Computed values

Sn_As (site 2 of 3) in orthorhombic Ca2TiNi3As4 (C222) (1 in 12) was studied in PBEsol, where its length of lattice vector a equals 5.783 Å, its cell parameter along the b axis equals 5.771 Å, its c equals 10.14 Å, its average nearest-neighbor distance at the 4-coordinate dopant site equals 2.497 Å and its volume change per atom equals 1.349 %.